Calculated properties

[PBEsol] In3Ga2AsSb4 (Imm2, no. 44): ΔHf = -0.10 eV atom⁻¹
[HSE06] AcZn2PN4 (I-42m, no. 121), neutral phosphorus vacancy, periodic cell with 32 atoms: calculated widest band gap in the vicinity of the Fermi level = 0.397 eV, calculated occupied-unoccupied gap = 0.000 eV, net spin magnetisation per cell = 5 Bohr magnetons, largest on-site spin moment = 0.685 Bohr magnetons
[HSE06] anatase TiO2, (110) slab, thickness t = 5.3 Å: ionization energy = 8.24 eV [expt.: TiO2 (anatase, I41/amd): ionisation energy = 7.3 eV (valence band maximum relative to vacuum)]
[HSE06] Cd2Zn3S2Se3 (R3m, no. 160), (11-20) slab, thickness t = 4.0 Å: γ_surf = 0.26 J m⁻²
[r²SCAN] InGaAl4As6 (Cm, no. 8): ΔHf = -0.55 eV atom⁻¹
[r²SCAN] Sr4Mg4Ga3Sn (Pm, no. 6): volume = 27.8 Å3/atom
[LDA] YF3 (P-3c1, no. 165), (0001) slab, thickness t = 10.4 Å (remark: doubtful: it includes the strain energy of another functional's geometry): γ_surf = 0.76 J m⁻²
[r²SCAN] NiCr2Te4 (I41/amd, no. 141), magnesium atom occupying a chromium lattice site, 1 out of 8 (remark: doubtful): electronic DOS in a window of about ±0.4 eV centered on the Fermi energy = 0.499 states/eV per atom, spin polarization around the Fermi energy = 39.21 %, net spin magnetisation per cell = 14.98 Bohr magnetons, largest on-site spin moment = 3.220 Bohr magnetons
[r²SCAN] Ti6Fe2CoIr3 (I4mm, no. 107): electronic DOS in a window of about ±0.4 eV centered on the Fermi energy = 0.613 states/eV per atom, spin polarization around the Fermi energy = 35.48 %, largest on-site spin moment = 1.795 Bohr magnetons
[PET-OMat-S (machine-learned potential)] HfZrMoS6 (P312) (remark: doubtful: it includes the strain energy of another functional's geometry): ΔHf = -1.17 eV atom⁻¹
[PBEsol] SrAu2SiSe4 (I222, no. 23), (010) slab, thickness t = 11.6 Å: EA = 3.95 eV
[HISS] Fe4Pt (I4/m, no. 87): electronic DOS in a window of about ±0.2 eV centered on the Fermi energy = 0.383 states/eV per atom, spin polarization around the Fermi energy = -51.83 %, largest on-site spin moment = 3.144 Bohr magnetons
[PET-MAD-S 1.6 (machine-learned potential)] Ta3WMo2 (P4/mmm, no. 123), (110) slab, thickness t = 4.5 Å: γ_surf = 2.94 J m⁻²
[PBEsol] K2NaFeO3 (Cmme), F substituting for O (next to 1 Fe), 1 in 12: net spin magnetisation per cell = 1 Bohr magnetons, largest on-site spin moment = 3.379 Bohr magnetons
[LDA] CrMn2Si (Fm-3m, no. 225), (110) slab, thickness t = 3.9 Å (remark: doubtful): work function φ = 4.83 eV
[N12] NiPtBi2 (P-3m1, no. 164), (11-20) slab, thickness t = 8.5 Å (remark: doubtful: it includes the strain energy of another functional's geometry): γ_surf = 0.73 J m⁻²
[PBEsol] SnGeSeTe (R3m), (11-20) surface, 6.3 Å film: ionization energy = 4.53 eV
[r²SCAN] TlHBr2 (I4/mcm, no. 140), (100) slab, thickness t = 7.3 Å: ionization energy = 6.33 eV
[MACE-MPA-0 (machine-learned potential)] Ti2TaW2Mo4 (C2/m, no. 12), (001) slab, thickness t = 6.7 Å: γ_surf = 2.67 J m⁻²
[r²SCAN] SrMgAu2Ga2 (P-3m1, no. 164): electronic DOS in a window of about ±0.2 eV centered on the Fermi energy = 0.322 states/eV per atom
[LDA] K2MgCoH6 (P-3, no. 147): electronic DOS in a window of about ±0.4 eV centered on the Fermi energy = 0.254 states/eV per atom
[PBEsol] Fe4RhPt (F-43m, no. 216), neutral antisite iron on the platinum sublattice, relative to the pure elements, supercell of 24 atoms: energy of formation = 0.94 eV
[r2SCAN+rVV10] Ni2Cu2Al2In (Amm2) (remark: doubtful: it includes the strain energy of another functional's geometry): ΔHf = -0.24 eV atom⁻¹
[HSE06] GaP (P42/mnm, no. 136), (001) slab, thickness t = 5.8 Å: γ_surf = 0.82 J m⁻² [expt.: GaP (F-43m): surface energy = 1.5 J/m² (single crystal, (110) face, indentation bend fracture)]
[HISS] Mg2Si3O8 (C2/m, no. 12), (110) slab, thickness t = 9.4 Å: calculated smallest valence-to-conduction band gap at the same k-point = 7.270 eV
[LDA] delta′-Ti2N, cadmium atom occupying a titanium lattice site, 1 out of 20: electronic DOS in a window of about ±0.4 eV centered on the Fermi energy = 0.550 states/eV per atom
[rVV10] GaSe2 (P-1, no. 2), two-dimensional structure, 1 monolayer: me* = 0.32 m_0
[r²SCAN] YZr3Al8 (P3m1), neutral Al vacancy (site 2 of 4), 36-atom cell (remark: doubtful: the result may have an error that comes from the set-up or the analysis): average outward relaxation of the first-neighbor shell around the defect = -0.020 angstrom
[r2SCAN+D3(BJ)] Li2IrI6 (P-31m, no. 162): elastic stiffness c11 = 34.29 GPa, elastic stiffness c12 = 15.81 GPa, elastic stiffness c13 = 7.35 GPa, elastic stiffness c33 = 25.56 GPa, elastic stiffness c44 = 0.82 GPa
[PET-MAD-S 1.6 (machine-learned potential)] YCu4Zn2 (I4/mmm, no. 139): volume = 14.4 Å3/atom
[optB88-vdW] MgZn2-type BaMg2, calcium atom occupying a barium lattice site, 1 out of 12 (remark: doubtful: it includes the strain energy of another functional's geometry): ΔE_sub = 0.19 eV
[rev-vdW-DF2] Pt5Se6Te4 (P-1, no. 2), bromine atom occupying a selenium lattice site (site 2 of 3), 1 out of 12: electronic DOS in a window of about ±0.4 eV centered on the Fermi energy = 0.398 states/eV per atom